First-principles data

[r2SCAN+rVV10] HfO2 with the tetragonal P42/nmc structure, ε_xx = ε_yy = 0% referred to the polar phase's (101) plane, this phase's own lowest-energy orientation: volumetric mass density = 10.630 g cm⁻³, effective polar phonon frequency = 153 cm⁻¹
[transition-state theory on r2SCAN+rVV10] N adatom on Ag(111) (remark: this method missed its lab check on barriers): jump rate per path along the easiest diffusion direction at 25 °C = 1.7e+08 s⁻¹, jump rate per path along the easiest diffusion direction at 100 °C = 1.5e+09 s⁻¹, jump rate per path along the easiest diffusion direction at 250 °C = 1.8e+10 s⁻¹, jump rate per path along the easiest diffusion direction at 400 °C = 7.3e+10 s⁻¹
[PBE0-D3(BJ) on r2SCAN+rVV10 geometries] organosilicate glass (SiCOH) with one methyl group to three Si (modelled as Si30C10O55H30), one Cl2 molecule, at one cell's bottleneck, in a ring of 13 Si and 13 O atoms, centred 1.66 Å from the nearest atom of the undisturbed glass, closest contact Cl to H 2.61 Å (remark: not checked against measurements; the glass is a bond-switching model; a lower path may be missing): permeation barrier (highest point on the lowest-barrier path through the glass, relative to the free gas) = 0.74 eV, overall diffusion barrier along the optimal minimum-energy path (MEP) through the glass, referenced to the lowest-energy site = 1.24 eV
[PBE0-D3(BJ)//ωB97X-D3(BJ)] gaseous PdOCl⁺, triplet, cation of: chlorooxopalladium: quintet-state electronic energy with respect to the triplet state = 0.20 eV